Simulation summary

crystal  space group  functional  remark  result
BaSrSi8O18  P312, trigonal  DFT-HSE06  -  calculated band gap 6.25 eV
Li2CuBi  F-43m  DFT-PBEsol  doubtful: two programs disagree under PBEsol  calculated band gap 0.00 eV
Pd2AgSn  Fm-3m, cubic  v2-sregTM  -  density of states within about 0.2 eV of the Fermi level 0.384 states/eV per atom; mean Fermi velocity 9.409 10⁵ m/s
La3O4I  P4/mmm, tetragonal  PET-MAD-S 1.6 (machine-learned potential)  -  elastic constant C44 22.41 GPa; Poisson's ratio (Hill average) 0.270; longitudinal speed of sound in a polycrystal 4.280 km/s; transverse speed of sound in a polycrystal 2.403 km/s; elastic Debye temperature 290.3 K
Ba3BeN2Se  P4/mmm, tetragonal  DFT-HSE06  -  volume 25.5 Å³ per atom
V5Mo  Cmmm  OFR2  -  volume 13.5 Å³ per atom
SrZnO2 (strontium zinc oxide)  Cmcm, orthorhombic  optB88-vdW  -  electron effective mass 0.30 electron masses
Ga5AlN2Sb4  P3m1, trigonal  DFT-r2SCAN  without LO-TO splitting  highest zone-center phonon 622 cm⁻¹